Computed values

## rhombohedral CdAlSbS in R3m, rhombohedral
PET-OMAD-S (machine-learned potential) results
remark: doubtful
mean lattice thermal conductivity at 300 K: 8.036 W/(m K)
lattice thermal conductivity across the c axis at 300 K: 8.566 W/(m K)
lattice thermal conductivity along the c axis at 300 K: 6.976 W/(m K)
mean lattice thermal conductivity at 300 K with a single isotope of each element: 8.195 W/(m K)

## LaCuSi3 in I4mm
GGA-PBEsol results
formation energy: -0.50 eV per atom

## SnBi2Te4 in R-3m
r²SCAN+rVV10 results
density: 7.293 g/cm³
mean distance to the nearest neighbour: 3.099 Å
lattice constant a: 4.416 Å
lattice constant c: 42.35 Å
mean distance from the Bi site to its 6 nearest neighbours: 3.167 Å
measured: density = 7.49 g/cm³ (trigonal, calculated from lattice parameters), a = 4.404 Å (trigonal)

## monoclinic Mg₂Cd in C2/c, monoclinic
mBEEF results
volume: 21.2 Å³ per atom

## trigonal LiTlZrF₆ in P312, trigonal, under biaxial strain of -3% in the (0001) plane
GGA-PBEsol results
static dielectric constant: 9.8

## cubic Zr₄CN₃ in Pm3̄m, cubic
r2SCAN meta-GGA results
formation energy: -1.76 eV per atom

## triclinic ordered GaSe₀.₇₅S₁.₂₅ in P1, triclinic, +2.4% (001) biaxial strain, out-of-plane dimension fixed
GGA-PBEsol results
remark: doubtful
mean electronic relative permittivity: 7.997
long-wavelength refractive index (mean over directions): 2.828

## rhombohedral MgCdZnTeO₆ in R3, rhombohedral
GGA-PBEsol results
lowest optical phonon at the zone centre (negative if imaginary): 111.4 cm⁻¹
mean electronic relative permittivity: 4.314
long-wavelength refractive index (mean over directions): 2.077
birefringence (extraordinary less ordinary index): -0.061

## orthorhombic Ta₂Al₃Sn in Fmmm, orthorhombic
HSE06 hybrid DFT results
remark: doubtful: the cell and its end members may not have kept one structure
energy of mixing from TaSn2 and TaAl2 in the I4/mcm structure: -30.26 meV/atom

## tetragonal Ti₈CuAgZn₂ in I4/mmm, tetragonal
r2SCAN meta-GGA results
volume: 16.1 Å³ per atom

## orthorhombic MgHgCdS₃ in Imm2, orthorhombic
GGA-PBEsol results
remark: without LO-TO splitting
highest zone-center phonon: 345 cm⁻¹

## tetragonal Ag₄TiSe₄ in I4̄2m, tetragonal
GGA-PBEsol results
formation energy: -0.38 eV per atom

## tetragonal Ti₂PbO₂ in I4/mmm, tetragonal
GGA-PBEsol results
magnetic moment: 0.21 μB per atom

## ZnIn2S2Se2 in C2
r2SCAN meta-GGA results
computed smallest direct gap: 1.647 eV

## CaF2-type CoSi₂, +2% (111) biaxial strain, out-of-plane dimension fixed
GFN1-xTB (tight binding) results
energy relative to the unstrained cell: 12.56 meV/atom
mean in-plane stress, positive in tension: 6.767 GPa

## tetragonal Ag₄O₃ in I4₁/amd, tetragonal
HSE06 hybrid DFT results
formation energy: 0.10 eV per atom

## rhombohedral TaV₂MoSe₆ in R3, rhombohedral, under 5 GPa
r2SCAN meta-GGA results
remark: doubtful; without LO-TO splitting
highest zone-center phonon: 278 cm⁻¹

## trigonal Sn₃S₂Se₄ in P3m1, trigonal, under uniaxial strain of -1% in the [0001] direction
SevenNet-l3i5+D3(BJ) (machine-learned potential) results
volume: 24.8 Å³ per atom

## orthorhombic ordered Ba₀.₇₅Sr₀.₂₅CaSb in Amm2, orthorhombic
PET-OMat-S (machine-learned potential) results
shear modulus (Hill average): 19.60 GPa
Young's modulus (Hill average): 48.02 GPa
highest zone-centre vibration of the computed cell: 210.7 cm⁻¹
energy of mixing from SrCaSb and BaCaSb in the I4/mmm structure: 4.647 meV/atom
Poisson's ratio (Hill average): 0.225
longitudinal speed of sound in a polycrystal: 3.614 km/s

## CdIn2SnO6 in R3
GGA-PBEsol results
volume: 12.8 Å³ per atom

## orthorhombic HfSn₂GeO₈ in Pmmm, orthorhombic
PET-MAD-S 1.6 (machine-learned potential) results
bulk modulus: 215 GPa

## NbGa in Cmcm
GGA-PBEsol results
lattice constant a: 3.508 Å
lattice constant b: 9.877 Å
lattice constant c: 3.733 Å
density: 8.351 g/cm³
mean distance to the nearest neighbour: 2.527 Å

## tetragonal LaHg₃Al in I4mm, tetragonal
SevenNet-l3i5 (machine-learned potential) results
lowest optical phonon at the zone centre (negative if imaginary): 14.93 cm⁻¹

## tetragonal LaRu₂GeP in I4mm, tetragonal
vdW-DF-C09 results
volume: 17.6 Å³ per atom